DFT results

| Crystal | Space group | Case | Method | Remark | Result |
|---|---|---|---|---|---|
| In2O2ClBr | Pmm2 | - | LDA | doubtful: it includes the strain energy of another functional's geometry | heat of formation -1.60 eV/atom |
| Mg$_2$CdSnO$_4$ | Imm2 | - | LMBJ | - | theoretical band gap E$_g$ 2.09 eV |
| PrCuAl$_3$ | I4mm | same cell size and shape as PrAgAl$_3$ | HSE06 | - | D(E) averaged from about 0.2 eV below to about 0.2 eV above E$_F$ 0.251 states/eV per atom; DOS spin polarization near E$_F$ -3.17 %; largest single-site spin moment (m$_{max}$) 2.035 Bohr magnetons |
| TaNb2VN4 | Pmm2 | - | PET-MAD-S 1.6 (machine-learned potential) | - | lowest optical-branch frequency at the BZ center (negative for an imaginary mode) 176.0 cm⁻¹ |